Simulation summary

gaseous H2O2 (name: hydrogen peroxide) was studied in G0W0@ωB97X-D3(BJ)//ωB97X-D3(BJ) (remark: not checked against measurements), where its E_B of occupied level 6 (numbered from the HOMO, degenerate levels grouped) equals 29.3 eV and its E_B of occupied level 7 (numbered from the HOMO, degenerate levels grouped) equals 35.4 eV.